DFT results

| Compound | Space group | Case | Functional | Remark | Result |
|---|---|---|---|---|---|
| aluminium | Fm-3m | substitutional Ni solute on the Al site at a coherent (111) twin boundary | PBEsol on rescaled r2SCAN geometries (VASP) | not checked against measurements | segregation energy at the site closest to the fault plane (negative = bound) 0.032 eV; E_seg at the most stable site near the fault, negative for binding -0.021 eV |
| polar orthorhombic (Pca21) HfO2 with Mg on 9.38% of the cation sites and compensating vacancies on 4.69% of the O sites | - | stress-free, one quasi-random Hf29Mg3O61 cell | PBEsol | - | direction-averaged clamped-strain static permittivity 23.5; clamped static relative permittivity along a (long axis) 20.0; b-axis static k value at fixed strain 24.1; static k value along the polar c axis at fixed strain 26.4 |
| Si2N2O | Cmc21 | interstitial H next to interstitial H, charge +1, spin 1/2, about C1 symmetry, nucleus: Si with 1 O at 1.61 Å and 3 N at 1.70 to 1.82 Å, 3.35 Å from the atom with the most spin | PBEsol on HSE06 geometries | this charge is never the stable one | spin density integrated over the atom's Voronoi cell 0.001 electrons |
| gas-phase dissociative ionization e⁻ + CuCp(PMe3) → Cu(PMe3) + Cp⁺ + 2 e⁻ | - | - | PBE0-D3(BJ)//ωB97X-D3(BJ) | not checked against measurements | reaction threshold energy from thermochemistry at 0 K 11.82 eV |
| aqueous conversion of [WO4]²⁻ to [WO2(C4H3O6)(OH)(H2O)]²⁻ by uptake of one neutral C4H6O6 molecule | - | ligand, in any protonation state: L-tartrate | PBE0-D3(BJ)/SMD//B3LYP-D4 with no outer waters | not checked against measurements, and ωB97M-V/SMD's mean absolute error on binding constants is 8.1 log units | log10(K_eq) at T = 25 °C 12.4 |
| wurtzite gallium mononitride | P6_3mc | vacant gallium site complexed with silicon at the gallium position, charge 0, spin 1, about C1 symmetry, nucleus: Ga with 4 N at 1.93 to 1.95 Å, 3.89 Å from the atom with the most spin, mean of 2 alike | DD-PBE0 on HSE06 geometries | the ground state is unsure | ⁶⁹Ga quadrupolar coupling constant C_Q 11.7 MHz; spin density integrated over the atom's Voronoi cell -0.004 electrons |
| MoOCl2* dissociation to MoOCl* and Cl* on Mo/Si-terminated t-MoSi2(110) | - | - | rev-vdW-DF2 | this method missed its lab check; the saddle has no imaginary mode on a rigid slab | activation barrier relative to the adsorbed reactant 0.16 eV |
| OH- and NH-terminated β-Si3N4(0001) (6.0 OH/nm², 6.0 NH/nm²) | - | reaction O-H* + MoO2Cl2 → O-MoO2Cl* + HCl at a full inhibitor layer of (dimethylamino)trimethylsilane (bound by SiMe3(NMe2) + H* → SiC3H9* + C2H7N; 2.0 per nm²), supercell area 1.50 nm², p_gas = 10 Pa | transition-state theory on optB88-vdW//r2SCAN+rVV10 | not checked against measurements; from a constrained structure, not a true saddle; the slab has a lower form; with estimated vibrations | log₁₀ of the net reaction rate per surface site (s⁻¹) at 250 °C, side reactions ignored -7.8; log₁₀ of the net reaction rate per surface site (s⁻¹) at 400 °C, side reactions ignored -6.1; log₁₀ of the net reaction rate per surface site (s⁻¹) at 550 °C, side reactions ignored -5.0 |
| gaseous SiH2FCl | - | name: chlorofluorosilane | CCSD(T)//ωB97X-D3(BJ) | - | first vertical ionization energy 12.12 eV; adiabatic ionisation energy 11.68 eV |
| reaction NO2(g) + e⁻ → NO(g) + O⁻(g) | - | - | PBE0-D3(BJ)//ωB97X-D3(BJ) | not checked against measurements | reaction threshold energy from thermochemistry at 0 K 2.00 eV |
| gas-phase dissociation NiCl2(py)⁻ → NiCl(py)⁻ + Cl | - | py: pyridine | ωB97M-V//ωB97X-D3(BJ) | not checked against measurements; spin-contaminated | dissociation energy at 0 K 4.31 eV |
| an isolated pair of neutral H and N atoms | - | lowest electronic state found, head-on collision, by centre-of-mass energy | scalar-relativistic LDA | not checked against measurements | internuclear separation at closest approach for E = 1000 eV 0.0700 angstrom |
| cubic yttrium sesquioxide | - | vacant oxygen site, charge +1, spin 1/2, about C1 symmetry, nucleus: Y with 5 O at 2.18 to 2.30 Å, 4.25 Å from the atom with the most spin | DD-PBE0 on HSE06 geometries | - | spin density integrated over the atom's Voronoi cell 0.201 electrons |
| amorphous InGaZnO4 (cooled at 3 K/ps) | - | O atom (bonded to 2 In and 1 Ga; 3.09 Å from the defect) at an O vacancy holding one H (charge +1; as H on metal; the missing O was bonded to 3 Ga; nearest metals Ga at 1.6 Å, Ga at 2.1 Å, Ga at 2.7 Å, Ga at 2.8 Å and In at 3.3 Å) | r²SCAN | such values missed their lab check; a learned potential made the glass; includes a lasting rearrangement of the glass | ¹⁷O quadrupolar coupling constant C_Q -5.70 MHz; quadrupolar asymmetry parameter η_Q 0.47 |
| clean (110) surface of RuAl | - | O atom (in C10H9Co2O4; bonded to C, and to Ru of the surface) of reacted dicobalt hexacarbonyl tert-butylacetylene (split into C10H9Co2O4 (on Al and Ru), 2 × CO (on Ru) and H (on Ru)), coverage 1.00 × 10¹⁴ cm⁻² | PBEsol ΔSCF on r2SCAN+rVV10 geometries | its lab check passed, but had no case like this; other products may be lower | O 1s XPS peak position on a Fermi-referenced binding-energy scale calibrated with one measured line 531.10 eV |
| gas-phase reaction SeI2 + NH3 → SeI(NH2) + HI | - | - | PBE0-D3(BJ) | not checked against measurements | reaction enthalpy at 298 K 66.4 kJ mol⁻¹; reaction entropy at 298 K and 1 bar -2 J/(mol K) |
| GaSe-type AlS monolayer on a polar α-In2Se3 monolayer | - | 2×2 on √3×√3 cells, rotated by 30°, the polar layer strained to fit, the polar layer's dipole towards GaSe-type AlS, which lies on its fourfold side | rev-vdW-DF2 with spin-orbit coupling | not checked against measurements | valence band maximum relative to the vacuum above (at 0.50 of the way from Γ to K in the supercell's folded zone) -5.346 eV; layer-resolved VBM weight (layer 1, numbered bottom to top) 100 %; layer-resolved VBM weight (layer 2, numbered bottom to top) 0.00 %; CBM at Γ of the folded supercell Brillouin zone, referenced to the top vacuum level -4.606 eV; share of the CBM partial charge density in layer 1 from the bottom 95 %; share of the CBM partial charge density in layer 2 from the bottom 5 % |
| N in place of one Ru atom in the top plane of the stepped Ru(10-15) surface | - | N relaxes off the site | RPBE on rescaled rev-vdW-DF2 geometries | the same calculation in rev-vdW-DF2 missed its lab check on pure metals | E_subst for N replacing Ru, with μ(N) = E(NH3, gas) − (3/2)E(H2, gas) and μ(Ru) = E(solid Ru) per atom 1.44 eV; segregation energy ΔE_seg referenced to a like site 3.9 Å beneath the surface (negative values favour this site) -2.43 eV |
| rocksalt tantalum(IV) carbide | Fm-3m | geometry optimized at the r²SCAN level | r2SCAN with spin–orbit coupling + Boltzmann transport with a constant mean free path | the same calculation in r2SCAN missed its lab check | single-band carrier concentration at 295 K from the absolute value of the mean R_H 6.46 ×10²² cm⁻³; Hall-effect mobility at 295 K per nm of carrier mean free path 1.38 cm²/(V s) |
| non-crystalline In–Ga–Zn oxide with [In]:[Ga]:[Zn] = 3:1:2 | - | O atom (bonded to 2 In and 1 Ga at 1.84 to 2.18 Å), pristine structure from quench run 2 | LAK on r2SCAN geometries | such values missed their lab check; a learned potential made the glass | ¹⁷O quadrupolar coupling constant C_Q 4.16 MHz |
| gaseous Cu(thd)⁺ | - | cation of: (2,2,6,6-tetramethyl-3,5-heptanedionato)copper | ωB97M-V//ωB97X-D3(BJ) | - | spin multiplicity of the ground state 2 |
| gas-phase reaction Hf(CH3)2Cp2 + SiH3NHSiH3 → Hf(N(SiH3)2)(CH3)Cp2 + CH4 | - | second reactant: a molecular model of an imide bridge; surface modeled: silicon nitride | ωB97X-D3(BJ) | - | S(TS) − S(separated reactants) at 298 K and 1 bar on the singlet spin surface -233.5 J/(mol K); ZPE contribution to ΔH‡ relative to the separated reactants on the singlet surface 6.3 kJ mol⁻¹ |
| C2H4(ads) → CH2CH(ads) + H(ads) on Si-terminated CoSi2(111) | - | - | rev-vdW-DF2 | - | C-H bond length in the transition state (breaking bond) 1.48 angstrom; ν‡ (magnitude of the imaginary frequency, fixed slab) 713 cm^-1; net adsorbate charge at the transition state from Bader analysis -1.16 e; change in forward activation energy on including zero-point energy -0.14 eV |
| Y3Ge4 | Cmcm | relaxed using the r2SCAN functional, a the shortest axis and c the longest | r2SCAN with spin–orbit coupling + Boltzmann transport with a constant mean free path | not checked against measurements | three-axis-averaged transverse orbital Δρ/ρ(0) at Bℓ = 100 T nm (ℓ the mean free path) 2.6 %; three-axis-averaged transverse orbital Δρ/ρ(0) at Bℓ = 1000 T nm (ℓ the mean free path) 55 %; longitudinal orbital MR ratio [ρ(B) − ρ(0)]/ρ(0) at Bℓ = 100 T nm, three-axis mean 0.64 %; longitudinal orbital MR ratio [ρ(B) − ρ(0)]/ρ(0) at Bℓ = 1000 T nm, three-axis mean 8.0 % |